1. tricarbonyl(2,3-dimethylbutadiene)ruthenium adsorbed on TiN(111), with a full layer of O in the places of the next N, coverage 1.08 per nm², intact: r2SCAN+rVV10 (remark: not checked against measurements; an idealized termination) E_ads (negative for stable adsorption) -0.65 eV